DFT results

According to PBEsol, the (100) facet of orthorhombic PtRu3 (space group Imm2, no. 44) (5.4 Å thin film) has a surface energy of 3.28 J/m². According to PBE, the (100) facet of orthorhombic LiHgTe (space group Pnma, no. 62) (7.8 Å thin film) (remark: doubtful: the cells may differ in a second way, such as a distortion that only some of them made, so their differences needn't come from the stated change) has a surface energy of 0.39 J/m².